Computed values

dissociative ionization of gas-phase IrF$_2$Cl by electron impact to give IrF$_2$⁺ + Cl + 2e⁻ by CCSD(T)//ωB97X-D3(BJ) (remark: not checked against measurements) -> reaction threshold energy from thermochemistry at 0 K 13.02 eV
Ti on Hf's site in free-standing monolayer 1T-HfSe2 by r²SCAN+rVV10 (remark: a lower bound, as the guest's own compounds aren't counted; not checked against measurements) -> uncharged-defect formation energy (Hf-rich, μ_Ti from bulk hcp Ti) 0.86 eV, uncharged-defect formation energy (Se-rich, μ_Ti from bulk hcp Ti) -3.54 eV
hydroxylated m-HfO$_2$(-111) with terminal and bridging OH coverages of 2.3 and 2.3 nm⁻², C atom (bonded to H, 2 C and Mg, and to Hf of the surface) of intact adsorbed MgCp2, adsorbate coverage of 0.76 per nm² by r²SCAN ΔSCF on r²SCAN+rVV10 geometries (remark: not checked against measurements; partly dissociated, with a bond stretched by over 18%) -> C 1s XPS chemical shift vs. C bonded to H, 2 C and Mg in gaseous Cp2Mg -1.50 eV, initial-state part of the C 1s shift (relative to C bonded to H, 2 C and Mg in gaseous MgCp2) -0.20 eV, final-state (screening) part of the C 1s shift (relative to C bonded to H, 2 C and Mg in gaseous MgCp2) -1.30 eV
AlH$_2$Cl adsorbate on Ir(111) by RPBE//rev-vdW-DF2 (remark: the same calculation in rev-vdW-DF2 missed its lab check; a bond is so stretched that an adsorbate may be little more than its pieces) -> E$_{ads}$ (negative if bound) -3.46 eV, reaction energy of formation from solid aluminum, gaseous HCl and gaseous H$_2$ -3.67 eV
non-crystalline Al$_2$O$_3$ carrying 7.2 OH per nm² of surface, surface Al atom (bonded to 4 O, and to O of the adsorbate; 1.7 Å below the adsorbate-free surface's top heavy atom) beside intact adsorbed AlMe2(OiPr), adsorbate coverage of 0.90 per nm² by HSE06 ΔSCF on r²SCAN+rVV10 geometries (remark: its lab check passed, but had no case like this; one small patch, and a learned potential made the glass; the surface is metastable, as it has a lower form; a bond of the surface opens) -> ΔBE(Al 2p3/2) vs. the substrate peak 0.61 eV
non-crystalline SiO$_2$ with 4.1 surface OH groups per square nanometer, reaction O-H* + MoOCl4 → O-MoOCl3* + HCl at a full inhibitor layer of bis(dimethylamino)dimethylsilane (bound by SiMe2(NMe2)2 + H* → SiC4H12N* + C2H7N; 2.1 per nm²), lateral cell area 1.45 nm², under 10 Pa of gas by transition-state theory on r²SCAN+rVV10 (remark: not checked against measurements; one patch of a glass that a learned potential made; the slab has a lower form; with estimated vibrations) -> log10 of the back-reaction rate constant in s⁻¹ at 400 °C 11.1, log10 γ (γ = reaction probability per collision) at 400 °C -7.0
Si-doped InP (F-43m, 6.25% of P sites substituted, 1.2×10²¹ cm⁻³), neutral dopants in a periodic supercell, lattice constants fixed at the undoped r2SCAN+rVV10 values, without SOC by TASK on r²SCAN geometries (remark: the same calculation in HSE06 missed its lab check) -> rigid-band blue shift of the absorption edge of the undoped host at the same hole density 0.502 eV, plasma effective mass of holes (undoped host, rigid bands, same carrier density) 0.520 m₀, unscreened plasmon energy of the undoped host at matched hole density in the rigid-band approximation (RBA) 1.80 eV
LaAlO$_3$ (amorphous), reaction La-O + H2O → La-OH + H-O of one molecule with one La-O bond, for cleavage of one typical La–O bond of length 2.5 Å, La center bound to 8 O, departing O bound to 1 Al and 3 La, angles at O of 92°, 98° and 104° to the bond by PBE0-D3(BJ) on r²SCAN+rVV10 geometries (remark: the same calculation in r2SCAN+rVV10 missed its lab check on reaction energies; a learned potential made the glass; other bonds change too; the search is unsure in glasses with a metal; the attacked bond doesn't fully break) -> energy of reaction from the separated gas molecule and glass, negative when energetically favored -0.25 eV